the reaction Ni(CH2CHCH2)2* → Ni(CH2CHCH2)(CH2CCH2)* + H* on Ni-terminated δ-Ni2Si(100) (axes b < a < c) precovered with 13.4 Si per nm², 1.05 nm² cell
functional: harmonic transition-state theory on r2SCAN+rVV10//rev-vdW-DF2
remark: the same calculation in rev-vdW-DF2 missed its lab check on clean surfaces' barriers; the surface itself rearranges; the barrier may be far too high, as the path may not begin at the reactant's lowest pose; DFT didn't follow the whole path; may be too fast, as any rise to the separated fragments isn't counted
log10 of the forward rate coefficient in s⁻¹ at 200 °C: -6.5
log10 of the forward rate coefficient in s⁻¹ at 300 °C: -3.2
log10 of the forward rate coefficient in s⁻¹ at 400 °C: -0.9

SiI₃OCH(CH₃)₂(ads) → SiI₂OCH(CH₃)₂(ads) + I(ads) on C54-TiSi₂(131) (Si/Ti termination, a < b < c)
functional: harmonic transition-state theory on rev-vdW-DF2
remark: this method missed its lab check on barriers; an adsorbate has partly split; it probably has a faster way to split
log10 of the forward rate coefficient in s⁻¹ at 200 °C: 12.0
log10 of the forward rate coefficient in s⁻¹ at 300 °C: 12.0
log10 of the forward rate coefficient in s⁻¹ at 400 °C: 12.0

CH₂NH₂(ads) → CHNH₂(ads) + H(ads) on Al/Cu-terminated η2-CuAl(001) in the b < c < a axis setting
functional: harmonic transition-state theory on r2SCAN+rVV10//rev-vdW-DF2
remark: the same calculation in rev-vdW-DF2 missed its lab check on barriers; a much lower path may exist
log10 of the forward rate coefficient in s⁻¹ at 200 °C: -4.3
log10 of the forward rate coefficient in s⁻¹ at 300 °C: -1.1
log10 of the forward rate coefficient in s⁻¹ at 400 °C: 1.2
lg(k_rev/s⁻¹) at 300 °C, site-normalised, unit coverages: 6.8

SiHCl₂–Cl bond-breaking step SiHCl₃* → SiHCl₂* + Cl* on Si-terminated t-MoSi₂(112) with 2.4 (CH₃)₃CN nm⁻² preadsorbed, 1.65 nm² cell
functional: harmonic transition-state theory on optB88-vdW//rev-vdW-DF2
remark: the same calculation in rev-vdW-DF2 missed its lab check on clean surfaces' barriers; the barrier may be too low, as DFT didn't follow the whole path
log10 of the forward rate coefficient in s⁻¹ at 200 °C: -4.7
log10 of the forward rate coefficient in s⁻¹ at 300 °C: -1.8
log10 of the forward rate coefficient in s⁻¹ at 400 °C: 0.2
log₁₀ of the reaction probability per gas-surface collision at 300 °C, without blocking by the layer: -13.6

the reaction NH3* + F* → NH2* + HF* on Si-terminated HfSi(210) (axes b < c < a)
functional: harmonic transition-state theory on rev-vdW-DF2
remark: this method missed its lab check on barriers
base-10 logarithm of the per-site forward rate constant in s⁻¹ at 200 °C and unit coverages: -7.1
base-10 logarithm of the per-site forward rate constant in s⁻¹ at 300 °C and unit coverages: -3.8
base-10 logarithm of the per-site forward rate constant in s⁻¹ at 400 °C and unit coverages: -1.5
lg(k_rev/s⁻¹) at 300 °C, site-normalised, unit coverages: 10.3

the reaction Al(Me-amd)(CH3)2* → Al(Me-amd)(CH3)* + CH3* on Al-terminated Ni2Al3(10-11), Me-amd: N,N'-dimethylacetamidinate
functional: harmonic transition-state theory on RPBE//rev-vdW-DF2
log10 of the forward rate coefficient in s⁻¹ at 200 °C: 7.6
log10 of the forward rate coefficient in s⁻¹ at 300 °C: 8.5
log10 of the forward rate coefficient in s⁻¹ at 400 °C: 9.1
lg(k_rev/s⁻¹) at 300 °C, site-normalised, unit coverages: 0.5
reactive sticking coefficient at 300 °C (log10): -8.8

the reaction Ir(EtCp)(chd)* → Ir(cyclo[CH2CHCHCHCHCH])(EtCp)* + H* on Ir(211) precovered with 1.6 (EtCp) per nm², 1.82 nm² cell, chd: 1,3-cyclohexadiene
functional: harmonic transition-state theory on RPBE//rev-vdW-DF2
remark: an adsorbate's ring lies on the surface, and has nearly left its metal; may be too fast, as any rise to the separated fragments isn't counted; the reactant is unbound in this method, so this means little
log10 of the forward rate coefficient in s⁻¹ at 200 °C: 7.9
log10 of the forward rate coefficient in s⁻¹ at 300 °C: 8.8
log10 of the forward rate coefficient in s⁻¹ at 400 °C: 9.4

the reaction Si3H8* + Cl* → SiH3SiH2SiH2* + HCl* on Si-terminated Mo3Si(110) precovered with 8.9 Cl per nm², 1.35 nm² cell
functional: harmonic transition-state theory on RPBE//rev-vdW-DF2
remark: the layer rearranges into a higher form than its reference, and a lower one may exist; the barrier may be too high, as the path starts above the reactants' lowest state
base-10 logarithm of the per-site forward rate constant in s⁻¹ at 200 °C and unit coverages: -41.8
base-10 logarithm of the per-site forward rate constant in s⁻¹ at 300 °C and unit coverages: -32.8
base-10 logarithm of the per-site forward rate constant in s⁻¹ at 400 °C and unit coverages: -26.5

elementary step Al(CH₃)₂Cl* → Al(CH₃)Cl* + CH₃* on IrAl(110) (Al/Ir termination) precovered with 7.8 CH₃ per nm², 1.02 nm² cell
functional: harmonic transition-state theory on optB88-vdW//rev-vdW-DF2
remark: the same calculation in rev-vdW-DF2 missed its lab check on clean surfaces' barriers; the barrier may be too high, as the path starts above the reactants' lowest state; a structure isn't fully relaxed; may be too fast, as any rise to the separated fragments isn't counted
log10 of the forward rate coefficient in s⁻¹ at 200 °C: -16.2
log10 of the forward rate coefficient in s⁻¹ at 300 °C: -11.4
log10 of the forward rate coefficient in s⁻¹ at 400 °C: -8.0
log₁₀ of the reaction probability per gas-surface collision at 300 °C, without blocking by the layer: -23.1

the reaction cyclo[C(CH2CH3)CH2CH2CHCH]* → EtCpH* + H* on Al-terminated NiAl(100), EtCpH: 1-ethylcyclopentadiene
functional: harmonic transition-state theory on rev-vdW-DF2
remark: this method missed its lab check on barriers; the barrier may be too low, as DFT didn't follow the whole path
log10 of the forward rate coefficient in s⁻¹ at 200 °C: 5.3
log10 of the forward rate coefficient in s⁻¹ at 300 °C: 6.8
log10 of the forward rate coefficient in s⁻¹ at 400 °C: 7.8
lg(k_rev/s⁻¹) at 300 °C, site-normalised, unit coverages: 1.5

reaction NiCp(NO)* → Ni(cyclo[CCHCHCHCH])(NO)* + H* on Ni/Si-terminated NiSi(010) (axes b < a < c)
functional: harmonic transition-state theory on rev-vdW-DF2
remark: this method missed its lab check on barriers
log10 of the forward rate coefficient in s⁻¹ at 200 °C: -0.3
log10 of the forward rate coefficient in s⁻¹ at 300 °C: 1.9
log10 of the forward rate coefficient in s⁻¹ at 400 °C: 3.5
reactive sticking coefficient at 300 °C (log10): 0.0

the reaction CH3N* → CH2N* + H* on Al-terminated D023-ZrAl3(110)
functional: harmonic transition-state theory on optB88-vdW//rev-vdW-DF2
remark: the same calculation in rev-vdW-DF2 missed its lab check on barriers
log10 of the forward rate coefficient in s⁻¹ at 200 °C: 2.6
log10 of the forward rate coefficient in s⁻¹ at 300 °C: 4.4
log10 of the forward rate coefficient in s⁻¹ at 400 °C: 5.6
lg(k_rev/s⁻¹) at 300 °C, site-normalised, unit coverages: 5.8

Si₂H₆* → SiH₃SiH₂* + H* on Ru/Si-terminated CsCl-type RuSi(110) with 14.4 Si/nm² preadsorbed, 0.97 nm² cell
functional: harmonic transition-state theory on rev-vdW-DF2
remark: this method missed its lab check on clean surfaces' barriers
log10 of the forward rate coefficient in s⁻¹ at 200 °C: 5.3
log10 of the forward rate coefficient in s⁻¹ at 300 °C: 6.5
log10 of the forward rate coefficient in s⁻¹ at 400 °C: 7.3
reactive sticking coefficient at 300 °C (log10): -5.7

reaction Rh(C2H4)2(Cp)* → Rh(C2H4)2* + (Cp)* on Rh(211) precovered with 7.3 CO per nm², 1.78 nm² cell
functional: harmonic transition-state theory on rev-vdW-DF2
remark: this method missed its lab check on clean surfaces' barriers; an adsorbate's ring lies on the surface, and has nearly left its metal; an adsorbed state may be short-lived; only an estimate, as no saddle converged; may be too fast, as any rise to the separated fragments isn't counted
log10 of the forward rate coefficient in s⁻¹ at 200 °C: 13.0
log10 of the forward rate coefficient in s⁻¹ at 300 °C: 13.1
log10 of the forward rate coefficient in s⁻¹ at 400 °C: 13.1

formation of cyclo[CH₂CH₂CH₂CH₂CH₂CH₂CH₂CH]* and H* from cyclo[CH₂CH₂CH₂CH₂CH₂CH₂CH₂CH₂]* on the Pt(111) facet
functional: harmonic transition-state theory on r2SCAN+rVV10//rev-vdW-DF2
remark: the same calculation in rev-vdW-DF2 missed its lab check on barriers
log10 of the forward rate coefficient in s⁻¹ at 200 °C: 6.8
log10 of the forward rate coefficient in s⁻¹ at 300 °C: 7.8
log10 of the forward rate coefficient in s⁻¹ at 400 °C: 8.6
lg(k_rev/s⁻¹) at 300 °C, site-normalised, unit coverages: 5.5
reactive sticking coefficient at 300 °C (log10): -0.1

the reaction Ni(Me-amd)2* + O* → Ni(Me-amd)* + CH3NC(CH3)(O)NCH3* on Ni(111), Me-amd: N,N'-dimethylacetamidinate
functional: harmonic transition-state theory on r2SCAN+rVV10//rev-vdW-DF2
remark: the same calculation in rev-vdW-DF2 missed its lab check on barriers; its magnetic state may differ from rev-vdW-DF2's; only an estimate, as no saddle converged
base-10 logarithm of the per-site forward rate constant in s⁻¹ at 200 °C and unit coverages: -11.2
base-10 logarithm of the per-site forward rate constant in s⁻¹ at 300 °C and unit coverages: -6.8
base-10 logarithm of the per-site forward rate constant in s⁻¹ at 400 °C and unit coverages: -3.8
lg(k_rev/s⁻¹) at 300 °C, site-normalised, unit coverages: 3.8